Simulation summary

compound & symmetry & functional & result \\
\hline
rhombohedral BGaIn2N4 & R3m & r²SCAN & calculated minimum direct band gap 0.614 eV \\
hexagonal YZr8 & P6/mmm & PBEsol & near-Fermi-level density of states (DOS, window half-width ≈ 0.2 eV) 0.776 states/eV per atom; Voigt–Reuss–Hill shear modulus 47.88 GPa; Young's modulus (Voigt–Reuss–Hill average) 122.6 GPa; second-order elastic constant C11 168.4 GPa; second-order elastic constant C12 66.77 GPa; second-order elastic constant C13 43.46 GPa \\